Simulation summary

Formula & Symmetry & Case & expt. & Functional & Remark & Result \\
\hline
ordered Ti0.5Hf0.5RuN & P4mm & - & - & DFT (LDA) & - & volume 12.0 Å³ per atom \\
YAl5N6 (yttrium aluminum nitride) & P3m1 & ε_biax = +4.5% in the (11-20) plane & - & DFT-PBE & - & volume 12.6 Å³ per atom \\
ordered Sc0.5Ga0.5N & R-3m & in the unit cell of ScInN2 & - & GW (G0W0 from PBE) & - & theoretical smallest direct gap 2.823 eV \\
epsilon-Ag3Sn & - & ε_biax = +4.5% in the (010) plane & - & DFT-PBE & doubtful & energy relative to the unstrained cell 28.76 meV/atom \\
Zn5HgS6 (zinc mercury sulfide) & P3m1 & in the unit cell of Cd5HgS6 & - & DFT-PBEsol & - & mean electron mass 0.09 electron masses \\
InGaO3 (indium gallium oxide) & R3c & +1.6% biaxial strain in (0001), no Poisson relaxation & unstrained InGaO3 (β-Ga2O3 type, C2/m): band gap 3.3 eV (approximate) & PBE0 & - & theoretical band gap 3.79 eV \\
GaAl2BN4 & P3m1 & - & - & DFT-PBE & - & energy of formation -0.87 eV per atom \\
MgZn3Sb2S & P4/mmm & - & - & DFT (LDA) & - & volume 23.0 Å³ per atom \\
intermetallic Co2FeIn & P4/mmm & in the unit cell of Co2FeAl & - & DFT-PBEsol & - & theoretical band gap 0.00 eV \\
Mg3CdZn2O6 (magnesium cadmium zinc oxide) & P3m1 & ε_biax = +2% in the (0001) plane & - & DFT-PBE & - & energy relative to the unstrained cell 4.985 meV/atom; mean in-plane stress, positive in tension 3.071 GPa \\
WAsBi & Pmn21 & in the unit cell of WSbBi & - & DFT-PBEsol & - & theoretical band gap 0.00 eV \\
CoNiGe2 (cobalt nickel germanide) & Pmc21 & ε_biax = +2% in the (100) plane & - & DFT-PBE & - & theoretical band gap 0.00 eV \\
Rb2PdAgF6 (rubidium palladium silver fluoride) & Fm-3m & - & - & r²SCAN+SOC & doubtful: it includes the strain energy of another functional's geometry & energy of formation -2.12 eV per atom \\
W3MoO12 & P4 & - & - & DFT (r2SCAN) & - & volume 13.5 Å³ per atom \\
Ta2MoS5Se & - & atomically thin sheet & - & DFT-PBE & doubtful & ionization potential 5.81 eV \\
Na2Pd3Se4 (sodium palladium selenide) & Fddd & - & - & AM05 & - & hole mass (harmonic mean over directions) 0.948 m_e \\